Calculated properties

* ordered Cu2ZnSn0.875Ge0.125S4 (Cm, #8): r2SCANh crystallographic density Dx 4.57 g cm⁻³, decomposition energy ΔEd (compound minus competing phases) 7 meV atom⁻¹
* Zr2ZnN (Cmcm), (001) surface: r²SCAN work function Φ 3.44 eV
* AgSe2 (Pa-3, #205): r2SCAN+rVV10 modulus of elasticity in shear 20 GPa, modulus of elasticity in tension 54 GPa
* Ca6MgAg2(101) surface (Immm, #71): r²SCAN specific surface energy 0.59 J m-2
* Sr3(AsO4)2 (R-3m, #166): a fit to the RPA's screening (on r2SCAN's bands) range-separation parameter μ 1.43 Å⁻¹
* NaCl-type MgSe(100) surface: the study of adsorption in HSE06+D4 (starting from r2SCAN's structures) CO adsorption energy (HSE06+D4) -0.48 eV
* Cr8Hf7SnF48 (I4/mmm): r2SCAN+U (remark: the magnetic order is undecided) magnetic moment 0.25 μ_B/atom
* Zn3BeS4(11-20) surface (R3m, #160): r²SCAN (remark: on (11−20), next to S and Zn) kinetic barrier to dissociation of surface-bound H2 with the r2SCAN meta-GGA 1.06 eV, dissociative adsorption barrier of gas-phase H2 (r2SCAN) 0.987 eV, r2SCAN energy of H2 fragments coadsorbed on neighboring sites 0.79 eV, r2SCAN transition-state energy for H2 dissociation 0.99 eV